First-principles data

second transition state in the aqueous cleavage of the Nb-N bond of NbO(OH)2-NHNbO(OH)2 (a cluster model of the oxidised surface of a nitride of Nb) by H2O2 (keeping its O-O bond), 3 further explicit waters, etchant at 1 mol/L, a path on which the metal first binds the new group; at this point: H transfer by ωB97M-V/SMD//B3LYP-D4 → Wiberg bond index (WBI) for the Nb-N bond to the departing group 0.53, IAO partial charge of the central Nb 1.82 e, partial charge on the leaving nitrogen from intrinsic atomic orbital analysis -0.96 e
first transition state in the aqueous cleavage of the Nb-N bond of NbO(OH)2-NHNbO(OH)2 (a cluster model of the oxidised surface of a nitride of Nb) by HF2⁻, 3 further explicit waters, etchant at 1 mol/L, a path on which the metal first binds the new group; at this point: Nb-F forms by ωB97M-V/SMD//B3LYP-D4 → Wiberg bond index (WBI) for the Nb-N bond to the departing group 0.51, IAO partial charge of the central Nb 1.77 e, partial charge on the leaving nitrogen from intrinsic atomic orbital analysis -0.97 e, Wiberg bond order of the Nb–F bond being formed 0.04